Computed values

compound & space group & method & result \\
\hline
Y4PtSn8 & Pmm2 & r2SCAN & mean Bader charge (Y) 1.60 e; mean Bader charge (Pt) -1.59 e; mean Bader charge (Sn) -0.60 e \\
Pd7Y3P4 & C2/m & r2SCAN & mean Bader charge (Y) 1.80 e; mean Bader charge (Pd) -0.36 e; mean Bader charge (P) -0.72 e \\
MoTeSe & P-3m1 & r2SCAN+rVV10 & mean Bader charge (Mo) 0.87 e; mean Bader charge (Te) -0.32 e; mean Bader charge (Se) -0.55 e \\
C4H10N2O10Zn & C2/c & r2SCAN+rVV10 & mean Bader charge (N) 0.88 e; mean Bader charge (H) 0.30 e; mean Bader charge (Zn) 1.44 e; mean Bader charge (C) 0.48 e; mean Bader charge (O) -0.81 e \\
lanthanum platinum borocarbide & I4/mmm & r2SCAN & mean Bader charge (La) 1.75 e; mean Bader charge (Pt) -0.60 e; mean Bader charge (B) 0.95 e; mean Bader charge (C) -2.44 e \\
Sr2Ag4In5 & Immm & r2SCAN & mean Bader charge (Sr) 1.35 e; mean Bader charge (Ag) -0.52 e; mean Bader charge (In) -0.13 e \\
SrMoF7 & P21 & r2SCAN+U & mean Bader charge (Sr) 1.78 e; mean Bader charge (Mo) 2.99 e; mean Bader charge (F) -0.68 e \\
Rb2Na2P2Se6 & C2/m & r2SCAN+rVV10 & mean Bader charge (Rb) 0.81 e; mean Bader charge (Na) 0.85 e; mean Bader charge (P) 0.47 e; mean Bader charge (Se) -0.71 e \\
Cu2KRb3Sb2 & Pm & r2SCAN+rVV10 & mean Bader charge (Rb) 0.72 e; mean Bader charge (K) 0.75 e; mean Bader charge (Cu) -0.26 e; mean Bader charge (Sb) -1.19 e \\
AuAgRhY & Pmmm & r2SCAN & mean Bader charge (Y) 1.73 e; mean Bader charge (Rh) -0.69 e; mean Bader charge (Ag) -0.21 e; mean Bader charge (Au) -0.83 e \\
Zn2Pt2Mg & C2/m & r2SCAN & mean Bader charge (Mg) 1.63 e; mean Bader charge (Pt) -1.17 e; mean Bader charge (Zn) 0.36 e \\
Nd3KTe8 & P21/c & r2SCAN+rVV10 & mean Bader charge (K) 0.80 e; mean Bader charge (Nd) 1.71 e; mean Bader charge (Te) -0.74 e \\